At the SOGGA level, Te substituting for B (site 2 of 3) in hP12-WB2 in P63/mmc (1 in 32) shows a substitution energy E_sub of 10.57 eV.

According to optB86b-vdW, Zn substituting for Mg in Mg2HfPd9 in P4/mmm (1 in 4) (remark: doubtful: it includes the strain energy of another functional's geometry) has a substitution energy E_sub of 0.68 eV.

According to PBEsol, a lead atom occupying an indium lattice site (Pb(In)) (9-fold site) in trigonal In₃AuCo in P3m1 (1 in 18) has a density of states N(E) averaged over approximately EF ± 0.4 eV of 0.397 states/eV per atom.

According to MACE-MPA-0 (machine-learned potential), monoclinic Rh₃Co₃Mo₂ in Pm has a cell volume per atom of 13.1 Å^3/atom.

At the HSE06 level, HgAlBSnO6 in R3 (remark: doubtful: the cell and its end members may not have kept one structure) shows an alloy formation enthalpy from the R-3 parent compounds HgB₂SnO₆ and HgAl₂SnO₆ of 154.2 meV per atom.

According to r2SCAN+D3(BJ)-ATM, a vanadium atom occupying a tantalum lattice site in tetragonal Pd₄TaMg₃ in P4/mmm (1 in 4) has a density of states N(E) averaged over approximately EF ± 0.4 eV of 0.414 states/eV per atom, a spin polarisation of the electronic states near the Fermi level of 1.45 %, a total magnetization of the cell of 2.674 μB and a largest atomic spin magnetic moment of 2.167 μB.

At the PBEsol level, cubic MnCrVSi in F-43m shows a Debye temperature ΘD from the average sound velocity of 604.9 K.

According to PBEsol+D3, orthorhombic AlGaS₃ in Cmc2₁ (remark: doubtful) has an electron band mass of 0.44 mₑ.

According to PBEsol, a neutral hydrogen-site vacancy (V(H)) in rhombohedral K₂HF in R-3m (52-atom cell) has a total magnetization of the cell of 1 μB and a largest atomic spin magnetic moment of 0.018 μB.

At the r2SCAN level, a gold atom occupying a silver lattice site (Au(Ag)) (next to 4 Ag and 8 Pd) in monoclinic CuAg₃Pd₄ in C2/m (1 in 12) shows a density of states N(E) averaged over approximately EF ± 0.4 eV of 0.519 states/eV per atom.

According to HSE06, an aluminum atom occupying an indium lattice site (Al(In)) in tetragonal In₂AuTi in P4/mmm (1 in 16) has a substitution energy E_sub of -0.36 eV.

According to PBEsol, As substituting for Ge (site 2 of 2) in Mo12PtGe3 in Pmmm (1 in 6) has a substitution energy E_sub of 0.38 eV.